Calculated properties

[rev-vdW-DF2//r2SCAN+rVV10] clean (110) surface of molybdenum, reaction [CH3O3S]* + MoCl5 → Cl* + [CH3O3S]MoCl4* at a full inhibitor layer of methanesulfonic acid (bound by MeSO3H → CH3SO3* + ½ H2; 5.9 per nm²), less one molecule per cell,, 1.54 nm² supercell (remark: not checked against measurements; the reference layer relaxed to a lower form): reaction energy to the adsorbed products, relative to the separated reactants = -1.32 eV
[ωB97M-V//ωB97X-D3(BJ)] gas-phase dissociation Cu(dmap)2⁻ (rearranged) → Cu(dmap)⁻ + dmap, dmap: 1-dimethylamino-2-propoxo (remark: not checked against measurements): energy change on dissociation at 0 K = 4.26 eV